Calculated properties

compound; symmetry; case; theory; remark; ⁹¹Zr isotropic hyperfine coupling constant [MHz]
monoclinic ZrO2; P21/c; Cl on O's site next to Nb on Zr's site, charge -1, spin 1/2, on the O site with 3 Zr at a mean 2.09 Å, about C1 symmetry, nucleus: Zr with 7 O at 2.06 to 2.30 Å, 3.4 Å from the atom with the most spin; DFT-HSE06; "hardly checked against measurements for such a metal; the isotropic part is numerically unsure by about 3 MHz; the isotropic part lacks core polarization"; -5.65